Cr (Im-3m), (001) surface, 9.9 Å film by r2SCAN meta-GGA (remark: doubtful: it includes the strain energy of another functional's geometry) → surface energy 4.0 J/m2; vs experimental value: Cr (Im-3m): mean surface energy = 2.3 J/m² (solid-vapor, at the melting point)
W3MoSi8(010) surface (Cmmm, #65), 7.9 Å film by PET-MAD-S 1.6 (machine-learned potential) → surface energy 2.1 J/m2
Mg3SSe2(11-20) surface (P3m1, #156), 4.1 Å film by rSCAN (remark: doubtful: it includes the strain energy of another functional's geometry) → surface energy 0.5 J/m2
Al2SbP(11-20) surface (R3m, #160), 4.1 Å film by GGA-PBEsol → surface energy 0.6 J/m2
Au3Zn(111) surface (Pm-3m, #221), 4.6 Å film by DFT-LDA (remark: doubtful: it includes the strain energy of another functional's geometry) → surface energy 1.3 J/m2
RuCo5(100) surface (C2/m, #12), 12.2 Å film by PET-OMat-S (machine-learned potential) → surface energy 2.2 J/m2
Ga2AlP2As (Cm), (010) surface, 3.9 Å film by GGA-PBE (remark: doubtful: it includes the strain energy of another functional's geometry) → surface energy 0.6 J/m2
hexagonal CsMgCl3(11-20) surface (P6_3/mmc, #194), 11.2 Å film by PET-OMat-S (machine-learned potential) → surface energy 0.1 J/m2